Within r2SCAN+rVV10 on rescaled PBEsol geometries, a step kink (step edge ∥ [011]) on the (100) surface of copper in Fm$\bar{3}$m (derived from the unreconstructed high-index (29 $\bar{5}$ 3) face with one kink every 10.1 Å and 9.1 Å wide terraces) (remark: this method missed its lab check; not converged with the slab's thickness or the k-mesh) is found to have a mean distance between thermal kinks (estimated at 25 °C for independent kinks) of 37 nm, a mean distance between thermal kinks (estimated at 200 °C for independent kinks) of 4.7 nm and a mean distance between thermal kinks (estimated at 400 °C for independent kinks) of 1.8 nm.